| compound | functional | remark | ν_TO(Γ) [cm-1] |
|---|---|---|---|
| scheelite-type PbMoO4 | GGA-PBEsol | the highest polar mode's | 758 |